First-principles data

Compound & System & Method & Remark & ΔE_TS relative to the clean surface (gas-phase reference for both) [eV] \\
\hline
the reaction SiH4* + Br* → SiH3* + HBr* on Si-terminated tetragonal WSi2(112) precovered with 6.4 Br per nm² & 1.24 nm² cell & rev-vdW-DF2 & this method missed its lab check on clean surfaces' barriers; the layer has a lower arrangement that the search missed; the barrier may be too high, as the path starts above the reactants' lowest state; the surface itself rearranges; the layer rearranges into a higher form than its reference, and a lower one may exist & 1.55 \\